Simulation summary

According to AM05+U, beta-Al2TiO5 (Cmcm) has a hole effective mass (harmonic mean over directions) of 1.057 m0.
According to DFT-PBEsol, Sn2Ge3Se2TeS2 (Cm, monoclinic) has a hole effective mass (harmonic mean over directions) of 0.128 m0.
According to rSCAN, Mg2Ge2C2SeS (Fmm2) (remark: doubtful) has a hole effective mass (harmonic mean over directions) of 0.822 m0.
At the DFT-PBEsol level, Sn4SrBa3O12 (P-42m, tetragonal) (remark: doubtful) shows a hole effective mass (harmonic mean over directions) of 1.271 m0.
At the PBE+D3(BJ) level, ordered Mo0.25W0.75Se3 (P4, tetragonal) (remark: doubtful: the gap is so narrow that the bands may be inverted) shows a hole effective mass (harmonic mean over directions) of 0.574 m0.
At the vdW-DF-cx level, TiGe2O6 (C222, orthorhombic) (remark: doubtful) shows a hole effective mass (harmonic mean over directions) of 3.304 m0.
According to PBE+D3(BJ), Hf2SeS3 (Cm) has a hole effective mass (harmonic mean over directions) of 0.391 m0 and an alloy formation enthalpy from the P-3m1 parent compounds HfS2 and HfSe2 of 1.514 meV atom⁻¹.
At the rVV10 level, Ge2NBr (Pmn21, orthorhombic) (remark: doubtful) shows a hole effective mass (harmonic mean over directions) of 0.474 m0.
At the DFT (LDA) level, Ge3Si3N8 (Imm2) shows a hole effective mass (harmonic mean over directions) of 0.739 m0.
At the PBE+D3(BJ) level, an atomically thin sheet of gamma-InSe (R3m, rhombohedral) (layer number N = 1) shows a hole effective mass (harmonic mean over directions) of 3.567 m0.
According to DFT-PBEsol, an atomically thin sheet of CdGeBr4Cl2 (remark: doubtful) has a hole effective mass (harmonic mean over directions) of 2.054 m0.
According to DFT-PBEsol, ZnAg2SiSO3 (Pc, monoclinic) (remark: doubtful) has a hole effective mass (harmonic mean over directions) of 1.840 m0.